Simulation summary

When an atomically thin sheet of WMo2ReS8 (-1% uniaxial strain along the shortest lattice vector) is calculated with DFT (LDA), the theoretical energy gap is 0.00 eV. When Mo3Co4Ni5 (No. 123) is calculated with DFT (LDA), the theoretical energy gap is 0.00 eV. When La2Ag3Pd (No. 25) is calculated with hybrid DFT (HSE06), the theoretical energy gap is 0.00 eV. We ran SG4 on CuLi2IrH6 (No. 164) (fixed NaLi2IrH6 cell) and found that its theoretical energy gap is 1.76 eV. We ran DFT (r2SCAN) on Mg4In3Sn (No. 123) (fixed Mg4In3Ga cell) and found that its theoretical energy gap is 0.00 eV. We ran PBEsol+DMFT on ZrCo6P4 (No. 187) and found that its theoretical energy gap is 0.00 eV. We ran hybrid DFT (HSE06) on Mn2Fe3Pt2Ni (No. 25) (remark: not the ground state; doubtful: it relaxed to a cell whose proportions differ from the given one's by over 8%) and found that its theoretical energy gap is 0.00 eV. When Cl (Cmce) is calculated with rev-vdW-DF2, the theoretical energy gap is 2.04 eV. We ran DFT-PBEsol on Zr2Pd2InAs (I-42d) and found that its theoretical energy gap is 0.49 eV. We ran r²SCAN+rVV10 on W3MnSe8 (R-3m) and found that its theoretical energy gap is 0.00 eV. We ran HSEsol on Ru3Co3Ni (I4mm) (-4.5% biaxial strain in the (001) plane) and found that its theoretical energy gap is 0.00 eV. We ran hybrid DFT (HSE06) on MgCd4Zn2Te7 (Imm2) (+1% uniaxial strain along [100]) and found that its theoretical energy gap is 1.79 eV. We ran TPSSh on Ir2Sn2SeS (No. 7) (+2.4% biaxial strain parallel to (010)) and found that its theoretical energy gap is 0.93 eV. When C16H6F4N2O2 (No. 14) (external pressure of 6 GPa) is calculated with rVV10, the theoretical energy gap is 0.83 eV. We ran DFT (LDA) on TaVSi2As2 (No. 99) and found that its theoretical energy gap is 0.00 eV. We ran hybrid DFT (HSE06) on Ca2PdPt5Al4 (No. 65) and found that its theoretical energy gap is 0.00 eV.